SnSi7C8 [P3m1]; PBEsol; lowest ω_opt(Γ) (< 0 if imaginary) 77.40 cm^-1; mean electronic dielectric constant ε_∞ 7.548; mean long-wavelength refractive index 2.747; double refraction (n_e − n_o) 0.092
Pb2HfTiO6 [P4mm]; SevenNet-0 (machine-learned potential); incompressibility 100 GPa
GaAl3As4 [Amm2], +2.4% biaxial strain in the (100) plane, other dimensions held; GFN1-xTB (tight binding); lowest ω_opt(Γ) (< 0 if imaginary) 46.43 cm^-1
Au3Cu3Sn2 [Amm2], [100] axis strained by +4.5%, remaining dimensions unchanged; PBEsol; DOS within ~0.2 eV of E_F 0.288 states/eV per atom; uniaxial stress (tension positive) 6.320 GPa
CuPt-ordered GaAlAs2 [R3m], at 2 GPa; PBEsol; average volume per atom 22.2 Å3/atom
Si2CGe [R3m], +0.5% uniaxial strain along [0001]; PBE; DOS within ~0.2 eV of E_F 0.224 states/eV per atom
Pd3AuCu4 [Pmm2], -1% uniaxial strain along [001]; PBEsol; maximum distance from Cu to its first-shell neighbors 2.710 Å
Ti2PdZn [P4/mmm], biaxially strained by +2% in the (001) plane; PBEsol; average volume per atom 15.2 Å3/atom
CrGeTe3, ultrathin sheet; PBE; magnetic moment 0.60 μB per atom
Co3Ni2Si10 [I4/mmm]; PET-OMat-S (machine-learned potential); lowest ω_opt(Γ) (< 0 if imaginary) 85.13 cm^-1
Lu2TaNbO8 [Immm], +2.4% [001] uniaxial strain; SCAN; calculated band gap 2.74 eV
Co3SeSn2S [R3m]; SevenNet-l3i5 (machine-learned potential); heat of formation -0.32 eV/atom
InAlN2 [P3m1]; PET-OMAD-S (machine-learned potential); average volume per atom 12.9 Å3/atom
Ti2CrN3 [P-3m1], sheared by +4.5% between the [1-100] and [0001] axes; LDA; magnetic moment 0.35 μB per atom
Zn2SeTe [Pmmm]; PET-OMat-S (machine-learned potential); Voigt–Reuss–Hill shear modulus 29.99 GPa; E_VRH 77.93 GPa; frequency of the highest optical mode at Γ in the computed cell 168.0 cm^-1; Poisson's ratio ν_H in the Hill approximation 0.299; longitudinal sound velocity v_l (polycrystalline) 4.045 km s⁻¹; S-wave velocity of the polycrystalline material 2.164 km s⁻¹
GeSi2C2 [R3m], at 4.5 GPa; rev-vdW-DF2; average volume per atom 12.3 Å3/atom